Computed values

With DFT (PBE), we obtain for orthorhombic Fe<sub>2</sub>NiS<sub>6</sub> [#58] a calculated band gap of 0.00 eV.

With DFT (r2SCAN), we obtain for gamma-MnO(OH) [P21/c] a spin polarisation of a current along its best direction of 0.0 %, a largest altermagnetic splitting of 0.00 eV, a mean altermagnetic splitting of 0.000 eV and a lead of the best altermagnetic order over the best other of -47.2 meV per magnetic atom.